{"formula": "Mo2O10RuV", "sg": "P4, No. 75", "xc": "SOGGA", "density of states within about 0.4 eV of the Fermi energy [states/eV per atom]": 0.230, "near-E_F spin polarization [%]": 43.88, "largest atomic spin magnetic moment [μB]": 0.574}
{"formula": "Cu2GeTe3", "sg": "P1, No. 1", "case": "neutral vacancy on the Ge sublattice (site 1 of 4), cell size N_atoms = 24", "xc": "HSE", "density of states within about 0.4 eV of the Fermi energy [states/eV per atom]": 0.361}
{"formula": "CNSc3Sn", "sg": "P-3m1, No. 164", "case": "neutral vacancy on the Sc sublattice (next to 6 N), cell size N_atoms = 36", "xc": "GGA-PBEsol", "remark": "doubtful", "density of states within about 0.4 eV of the Fermi energy [states/eV per atom]": 0.340}
{"formula": "Mg2Rh", "sg": "Cmcm", "case": "neutral N interstitial, 36-atom cell", "xc": "GGA-PBEsol", "density of states within about 0.4 eV of the Fermi energy [states/eV per atom]": 0.304}
{"formula": "MgRhPdGa", "sg": "F-43m", "xc": "r²SCAN", "density of states within about 0.4 eV of the Fermi energy [states/eV per atom]": 0.371}
{"formula": "Al3AuHf3NiPd", "sg": "P3, No. 143", "xc": "r²SCAN", "density of states within about 0.4 eV of the Fermi energy [states/eV per atom]": 0.517}
{"formula": "Pt2CuAl", "sg": "Pmmm", "case": "Zn substituting for Cu, 1 in 8", "xc": "HSE", "density of states within about 0.4 eV of the Fermi energy [states/eV per atom]": 0.178}
{"formula": "BaGePd3", "sg": "Imma, No. 74", "case": "Au at the Pd position (site 2 of 2), substitution level 1/18", "xc": "optB88-vdW", "density of states within about 0.4 eV of the Fermi energy [states/eV per atom]": 0.422}
{"formula": "Ti2NbRu6Al3", "sg": "P-3m1", "xc": "optPBE-vdW", "density of states within about 0.4 eV of the Fermi energy [states/eV per atom]": 0.709}
{"formula": "Pd3Pt5", "sg": "R-3m, No. 166", "case": "neutral vacancy on the Pd sublattice, cell size N_atoms = 32", "xc": "vdW-DF-C09", "density of states within about 0.4 eV of the Fermi energy [states/eV per atom]": 1.561}
{"formula": "RhSn4", "sg": "C2/m", "case": "neutral Rh-on-Sn antisite, 30-atom cell", "xc": "LAK", "density of states within about 0.4 eV of the Fermi energy [states/eV per atom]": 0.386}
{"formula": "Ca2PdCuP2", "sg": "P-6m2", "case": "neutral O interstitial, 24-atom cell", "xc": "HSE", "density of states within about 0.4 eV of the Fermi energy [states/eV per atom]": 0.165}
{"formula": "Mo3TiV4", "sg": "P4/mmm, No. 123", "case": "neutral vacancy on the Ti sublattice, cell size N_atoms = 32", "xc": "LDA", "density of states within about 0.4 eV of the Fermi energy [states/eV per atom]": 1.231}
{"formula": "AuCu4In", "sg": "F-43m", "case": "neutral Cu vacancy, 24-atom cell", "xc": "TASK", "density of states within about 0.4 eV of the Fermi energy [states/eV per atom]": 0.297}
{"formula": "Al4Ga2PdY", "sg": "P4/mmm, No. 123", "xc": "GGA-PBEsol", "density of states within about 0.4 eV of the Fermi energy [states/eV per atom]": 0.219}
{"formula": "VMoMn4", "sg": "F-43m", "case": "Fe substituting for Mn, 1 in 16", "xc": "r²SCAN", "density of states within about 0.4 eV of the Fermi energy [states/eV per atom]": 1.314}
{"formula": "HfTi4NbN6", "sg": "Pm", "case": "Sn substituting for Ti (site 4 of 4), 1 in 8", "xc": "r²SCAN", "density of states within about 0.4 eV of the Fermi energy [states/eV per atom]": 0.391}
{"formula": "Al3Ba2", "sg": "P-1, No. 2", "xc": "GGA-PBEsol", "density of states within about 0.4 eV of the Fermi energy [states/eV per atom]": 0.629}
{"formula": "Mg2Pd3Y", "sg": "P4/mmm, No. 123", "case": "neutral interstitial O, cell size N_atoms = 24", "xc": "r²SCAN", "density of states within about 0.4 eV of the Fermi energy [states/eV per atom]": 0.359}
{"formula": "MgTiZn6", "sg": "P4/mmm, No. 123", "case": "Ca at the Mg position, substitution level 1/4", "xc": "HSE", "density of states within about 0.4 eV of the Fermi energy [states/eV per atom]": 0.491}
{"formula": "Se6Sn5", "sg": "C2/m, No. 12", "case": "In at the Sn position (site 3 of 3), In doping level: 20%", "xc": "LAK", "density of states within about 0.4 eV of the Fermi energy [states/eV per atom]": 0.309}
{"formula": "Fe2Co", "sg": "P-3m1", "xc": "vdW-DF2", "density of states within about 0.4 eV of the Fermi energy [states/eV per atom]": 0.730, "near-E_F spin polarization [%]": -45.22, "largest atomic spin magnetic moment [μB]": 2.522}
{"formula": "elpasolite F6NaRb2Ti", "case": "S at the F position, substitution level 1/24", "xc": "GGA-PBEsol", "density of states within about 0.4 eV of the Fermi energy [states/eV per atom]": 0.410, "near-E_F spin polarization [%]": 79.69, "net magnetic moment of the simulation cell (spin only) [μB]": 3, "largest atomic spin magnetic moment [μB]": 0.721}
{"formula": "Ba2CuIr", "sg": "R3m, No. 160", "case": "neutral antisite Cu on the Ir sublattice, cell size N_atoms = 28", "xc": "LDA", "density of states within about 0.4 eV of the Fermi energy [states/eV per atom]": 0.716}